Crystal & Space group & Case & Method & Remark & Result \\
\hline
MgCoO$_2$ & #166 & at p = 2 GPa & DFT (PBEsol) & - & change in volume -1.055 % \\
Fe2P-type barium dichloride & - & [11$\bar{2}$0] axis strained uniaxially by -0.5% & DFT-LDA & - & hole mass (harmonic mean over directions) 1.073 m_e \\
SnTiC2 & R-3m & -3.6% biaxial strain in the (0001) plane & PET-OMat-S (machine-learned potential) & - & energy relative to the unstrained cell 37.18 meV/atom; mean in-plane stress, positive in tension -14.49 GPa \\
InGa$_2$AuSb$_4$ & #25 & - & DFT (PBEsol) & doubtful & density of states within about 0.2 eV of the Fermi level 0.420 states/eV per atom \\
Co2Ni3Si10 & I4/mmm & - & revTPSS & - & density of states within about 0.4 eV of the Fermi level 0.170 states/eV per atom \\
Sr$_3$HfTiO$_7$ & #107 & [001] axis strained uniaxially by +1.5% & DFT (PBEsol) & - & mean transverse strain -0.314 % \\
BiInO$_2$Te & #107 & - & AM05 & - & density of states within about 0.2 eV of the Fermi level 0.180 states/eV per atom \\
Ti4C3 & R3m & +2% uniaxial strain along [0001], other dimensions held & MACE-MPA-0 (machine-learned potential) & - & energy relative to the unstrained cell 3.824 meV/atom; uniaxial stress, positive in tension 5.028 GPa \\
Ba$_2$MgIrO$_6$ & #225 & - & DFT (PBE) & - & largest spin moment on one atom 1.072 μB \\
LaBiAl2O6 & P42/mcm & - & HSE06@PBE & - & calculated band gap 4.2 eV \\
ZrVCN & #123 & - & DFT (PBE) & doubtful & density of states within about 0.2 eV of the Fermi level 0.632 states/eV per atom; mean Fermi velocity 4.277 10⁵ m/s \\
AlNbZr$_2$H$_6$ & #38 & at p = 1.5 GPa & rVV10 & - & volume 10 Å³ per atom \\